{"compound": "brannerite-type zinc metavanadate", "system": "Zn antisite on the vanadium site (Zn_V), in the growth that favours it most", "method": "r2SCAN with HSE06 band edges", "remark": "further charges may be stable", "formation energy with Fermi level in mid gap [eV]": 4.26}
{"compound": "Zn₂As₂O₇ (zinc pyroarsenate)", "space_group": "C2/c", "system": "As monovacancy (V_As), site 8f at 0.1 0.0 0.31, in the growth that favours it most", "method": "r2SCAN with HSE06 band edges", "formation energy with Fermi level in mid gap [eV]": 6.03}
{"compound": "gamma-tellurium dioxide", "system": "H in an interstitial position (Hᵢ), in the growth that favours it most", "method": "r2SCAN with HSE06 band edges", "formation energy with Fermi level in mid gap [eV]": 0.48}
{"compound": "Be₂GeSiAs₄", "space_group": "I4̄", "system": "As monovacancy (V_As), in the growth that favours it most", "method": "r2SCAN with HSE06 band edges", "formation energy with Fermi level in mid gap [eV]": 2.58}
{"compound": "Cu2MgSnTe4", "space_group": "I-42m", "system": "Sn on Mg's site, in the growth that favours it most", "method": "r2SCAN+rVV10 with HSE06 band edges", "remark": "further charges may be stable", "formation energy with Fermi level in mid gap [eV]": 0.86}
{"compound": "RbDyO₂", "space_group": "R3̄m", "system": "H in an interstitial position (Hᵢ), in the growth that favours it most", "method": "r2SCAN with HSE06 band edges", "formation energy with Fermi level in mid gap [eV]": 1.07}
{"compound": "Lu₂Ge₂O₇ (lutetium pyrogermanate)", "space_group": "P1̄", "system": "N-on-O substitution (N_O), site 2i at 0.04 0.9 0.64, in the growth that favours it most", "method": "r2SCAN with HSE06 band edges", "formation energy with Fermi level in mid gap [eV]": 2.88}
{"compound": "CsTmZnSe₃", "space_group": "Cmcm", "system": "Tm monovacancy (V_Tm), in the growth that favours it most", "method": "r2SCAN+rVV10 with HSE06 band edges", "remark": "further charges may be stable", "formation energy with Fermi level in mid gap [eV]": 1.03}
{"compound": "BaSrZn2O2Se2", "space_group": "P3m1", "system": "K on Ba's site, in the growth that favours it most", "method": "r2SCAN with HSE06 band edges", "remark": "further charges may be stable", "formation energy with Fermi level in mid gap [eV]": 0.46}
{"compound": "Ca₃Al₂Si₃O₁₂", "space_group": "Ia3̄d", "system": "La-on-Ca substitution (La_Ca), in the growth that favours it most", "method": "r2SCAN with HSE06 band edges", "remark": "further charges may be stable", "formation energy with Fermi level in mid gap [eV]": 0.03}
{"compound": "Cu2HfTe3", "space_group": "C2/m", "system": "interstitial Te, in the growth that favours it most", "method": "r2SCAN with HSE06 band edges", "remark": "further charges may be stable", "formation energy with Fermi level in mid gap [eV]": 2.01}
{"compound": "skippenite (Bi2TeSe2)", "space_group": "R-3m", "system": "Te on Bi's site, in the growth that favours it most", "method": "r2SCAN+rVV10 with HSE06 band edges", "formation energy with Fermi level in mid gap [eV]": 0.56}
{"compound": "BaIn₂O₄", "space_group": "P2₁/m", "system": "F-on-O substitution (F_O), site 2e at 0.04 0.25 0.69, in the growth that favours it most", "method": "r2SCAN with HSE06 band edges", "formation energy with Fermi level in mid gap [eV]": -0.16}
{"compound": "Mg2Zn3SeS4", "space_group": "I-4m2", "system": "Li on Mg's site, in the growth that favours it most", "method": "r2SCAN with HSE06 band edges", "remark": "further charges may be stable", "formation energy with Fermi level in mid gap [eV]": 0.03}
{"compound": "ZnGa₂GeN₄", "space_group": "I4̄2m", "system": "Al-on-Ge substitution (Al_Ge), in equilibrium with the phases into which the crystal would decompose", "method": "r2SCAN with HSE06 band edges", "remark": "further charges may be stable", "formation energy with Fermi level in mid gap [eV]": 1.10}
{"compound": "Li3AlN2", "space_group": "Ia-3", "system": "Al on Li's site, in the growth that favours it most", "method": "r2SCAN with HSE06 band edges", "remark": "further charges may be stable", "formation energy with Fermi level in mid gap [eV]": 0.61}